DFT-HSE06 gives an As vacancy near the As-terminated In0.5Ga0.5As(001)/Al2O3 interface (1.1 Å into the In0.5Ga0.5As from interface 1, the upper As-terminated (001) face of In0.5Ga0.5As against Al2O3, at a site bonded to 1 Al + 1 Ga + 1 In) (remark: one site in one model; one charge is only metastable; not converged with the cell's size; a charge may be bound only by the small cell; this method missed its lab check) a transition level above valence band of In0.5Ga0.5As (+1/0) of 0.94 eV, a transition level below conduction band of In0.5Ga0.5As (+1/0) of -0.42 eV, a transition level above valence band of amorphous Al2O3 (+1/0) of 5.01 eV and a transition level below conduction band of amorphous Al2O3 (+1/0) of 0.43 eV.